At the r2SCAN meta-GGA level, Na2LaSiO4F (space group I4/mcm) shows a density of 4.56 g cm⁻³, an energy relative to competing phases of 8 meV per atom and an E_coh per atom of 5.66 eV/atom.

At the r2SCAN+U level, Mn2CrReO6 (space group R3) shows a density of 6.86 g cm⁻³.

At the r2SCAN+rVV10 level, RbBr (space group P63/mmc) shows a density of 3.43 g cm⁻³, an energy relative to competing phases of 28 meV per atom and an E_coh per atom of 3.11 eV/atom. When RbBr (Fm-3m) is measured, the density is 3.35 g/cm³ (single crystal, 300 K) and the cohesive energy is 139.3 kcal/mol, or 3.02 eV per atom.

According to r2SCAN+U, K3TiCl2F4 (space group Pmna) has a density of 2.58 g cm⁻³.

At the r2SCAN+rVV10 level, (C4H8O2)(Br2) (space group C2/m) shows a density of 2.43 g cm⁻³, an energy relative to competing phases of 251 meV per atom and an E_coh per atom of 3.94 eV/atom.

At the r2SCAN meta-GGA level, Rb2WNF5 (space group I4mm) shows a density of 4.45 g cm⁻³, an energy relative to competing phases of 15 meV per atom and an E_coh per atom of 4.65 eV/atom.

According to r2SCAN meta-GGA, VRh4Pt4 (space group I4/mmm) has a density of 16.08 g cm⁻³, an energy relative to competing phases of -63 meV per atom, an E_coh per atom of 5.77 eV/atom and a Fermi-level density of states of 0.76 per eV per atom.

According to r2SCAN meta-GGA, MgIr5B4 (space group Cmmm) has a density of 13.63 g cm⁻³, an E_coh per atom of 6.39 eV/atom and a Fermi-level density of states of 0.243 per eV per atom.